CuFe3 (Cmcm) by PBEsol → incompressibility 176 GPa